DFT results

GdScCl6 [C2] by r²SCAN+rVV10 -> exfoliation energy 10.0 meV/Å², exfoliation energy 48 meV/atom, layer ionisation energy 8.56 eV, layer electron affinity 4.24 eV
C18H10CuN4O4 [P-1] by r²SCAN+rVV10 -> exfoliation energy 33.3 meV/Å², exfoliation energy 25 meV/atom, layer ionisation energy 4.34 eV, layer electron affinity 2.72 eV, layer thickness between outermost nuclei 19.29 Å
Au2RuF8 [P-1] by r²SCAN+rVV10 -> exfoliation energy 21.7 meV/Å², exfoliation energy 82 meV/atom, layer ionisation energy 7.15 eV, layer electron affinity 6.91 eV
Hf2TiS6 [C2/m] by r²SCAN+rVV10 -> exfoliation energy 18.8 meV/Å², exfoliation energy 69 meV/atom, layer ionisation energy 6.51 eV, layer electron affinity 5.63 eV
Sr2CuAl [R3m] by r²SCAN+rVV10 -> exfoliation energy 36.7 meV/Å², exfoliation energy 154 meV/atom, layer states at Fermi level 0.50 per eV per atom, layer work function 2.59 eV, layer thickness between outermost nuclei 3.96 Å
CrBrCl2 [C2/m] by r²SCAN+U+rVV10 -> exfoliation energy 13.3 meV/Å², exfoliation energy 54 meV/atom, layer ionisation energy 7.39 eV, layer electron affinity 4.88 eV
NbTe2 [C2/m] by r²SCAN+rVV10 -> exfoliation energy 28.5 meV/Å², exfoliation energy 113 meV/atom, layer states at Fermi level 0.53 per eV per atom, layer work function 4.98 eV, layer thickness between outermost nuclei 4.08 Å
BaSe2O5 [C2/c] by r²SCAN+rVV10 -> exfoliation energy 23.1 meV/Å², exfoliation energy 64 meV/atom, layer ionisation energy 6.56 eV, layer electron affinity 2.86 eV
BaSr3Ir [P2_1] by r²SCAN+rVV10 -> exfoliation energy 41.1 meV/Å², exfoliation energy 215 meV/atom, layer states at Fermi level 0.69 per eV per atom, layer work function 2.48 eV, layer thickness between outermost nuclei 6.64 Å
Cr3TeI6Cl [P3m1] by r²SCAN+U+rVV10 -> exfoliation energy 15.7 meV/Å², exfoliation energy 75 meV/atom, layer step in vacuum level 0.06 eV
BaSrPtSi [R3m] by r²SCAN+rVV10 -> exfoliation energy 39.4 meV/Å², exfoliation energy 157 meV/atom, layer work function 2.83 eV, layer thickness between outermost nuclei 3.97 Å, layer strain when freed 2.4 %
PaNBr [R-3m] by r²SCAN+rVV10 -> exfoliation energy 16.0 meV/Å², exfoliation energy 35 meV/atom, exfoliation energy from a better stacking 16.3 meV/Å²
VSbSe4 [C2/m] by r²SCAN+rVV10 -> exfoliation energy 18.5 meV/Å², exfoliation energy 74 meV/atom, exfoliation energy from a better stacking 18.7 meV/Å²
MgIn2S4 [P-1] by r²SCAN+rVV10 -> exfoliation energy 16.0 meV/Å², exfoliation energy 30 meV/atom, layer ionisation energy 6.79 eV, layer electron affinity 4.36 eV
NpS2Cl2 [C2/m] by r²SCAN+rVV10 -> exfoliation energy 13.4 meV/Å², exfoliation energy 58 meV/atom, layer ionisation energy 6.48 eV
ScPS4 [P-1] by r²SCAN+rVV10 -> exfoliation energy 15.0 meV/Å², exfoliation energy 49 meV/atom, layer ionisation energy 6.78 eV, layer electron affinity 4.54 eV
In3SCl7 [P3m1] by r²SCAN+rVV10 -> exfoliation energy 11.6 meV/Å², exfoliation energy 50 meV/atom, layer step in vacuum level 0.04 eV, layer thickness between outermost nuclei 2.98 Å, layer strain when freed 0.0 %
Ni2CrSe6 [C2/m] by r²SCAN+rVV10 -> exfoliation energy 23.5 meV/Å², exfoliation energy 83 meV/atom, exfoliation energy from a better stacking 26.2 meV/Å², layer states at Fermi level 0.19 per eV per atom, layer work function 5.60 eV
BaNi [R-3m] by r²SCAN+rVV10 -> exfoliation energy 38.8 meV/Å², exfoliation energy 147 meV/atom, layer states at Fermi level 0.52 per eV per atom, layer work function 2.76 eV, layer net moment 0.71 μB per formula unit
NbSeS [R3m] by r²SCAN+rVV10 -> exfoliation energy 22.3 meV/Å², exfoliation energy 74 meV/atom, exfoliation energy from a better stacking 23.1 meV/Å², layer step in vacuum level 0.25 eV
Ca3Te2 [R-3m] by r²SCAN+rVV10 -> exfoliation energy 82.6 meV/Å², exfoliation energy 275 meV/atom, exfoliation energy from a better stacking 84.7 meV/Å², layer states at Fermi level 0.68 per eV per atom, layer work function 3.72 eV
VSe5 [Cmcm] by r²SCAN+rVV10 -> exfoliation energy 17.2 meV/Å², exfoliation energy 61 meV/atom, layer work function 4.61 eV, layer thickness between outermost nuclei 4.82 Å, layer spacing in the crystal 6.73 Å
ordered WTe0.5Se1.5 [Pm] by r²SCAN+rVV10 -> exfoliation energy 19.6 meV/Å², exfoliation energy 66 meV/atom, exfoliation energy from a better stacking 20.1 meV/Å²
CuAlSe2 [P-4m2] by r²SCAN+rVV10 -> exfoliation energy 17.9 meV/Å², exfoliation energy 67 meV/atom, layer ionisation energy 5.30 eV, layer electron affinity 3.14 eV, layer thickness between outermost nuclei 3.05 Å
Mo(PO4)2 [P-3m1] by r²SCAN+rVV10 -> exfoliation energy 53.7 meV/Å², exfoliation energy 112 meV/atom, layer ionisation energy 10.02 eV, layer electron affinity 8.78 eV, layer thickness between outermost nuclei 6.42 Å
TiSnSe4 [P2/m] by r²SCAN+rVV10 -> exfoliation energy 17.4 meV/Å², exfoliation energy 70 meV/atom, exfoliation energy from a better stacking 18.4 meV/Å², layer states at Fermi level 0.21 per eV per atom, layer band overlap 0.49 eV
ZnV2O2F8 [P-1] by r²SCAN+rVV10 -> exfoliation energy 11.3 meV/Å², exfoliation energy 23 meV/atom, layer ionisation energy 10.00 eV, layer electron affinity 6.42 eV
CdPSe2S [C2/m] by r²SCAN+rVV10 -> exfoliation energy 16.0 meV/Å², exfoliation energy 57 meV/atom, layer ionisation energy 6.04 eV, layer electron affinity 3.98 eV
Li2PuI6 [P-31m] by r²SCAN+rVV10 -> exfoliation energy 12.1 meV/Å², exfoliation energy 63 meV/atom, layer ionisation energy 6.73 eV
AuScTe2 [P2_1/c] by r²SCAN+rVV10 -> exfoliation energy 17.9 meV/Å², exfoliation energy 69 meV/atom, layer ionisation energy 5.31 eV, layer electron affinity 4.42 eV
Sr2PdZn [R3m] by r²SCAN+rVV10 -> exfoliation energy 44.2 meV/Å², exfoliation energy 185 meV/atom, layer states at Fermi level 0.65 per eV per atom, layer work function 2.92 eV, layer thickness between outermost nuclei 3.94 Å
PdH2S4O14 [P2_1/c] by r²SCAN+rVV10 -> exfoliation energy 28.3 meV/Å², exfoliation energy 42 meV/atom, exfoliation energy without relaxing the layer 45.3 meV/Å², layer ionisation energy 7.43 eV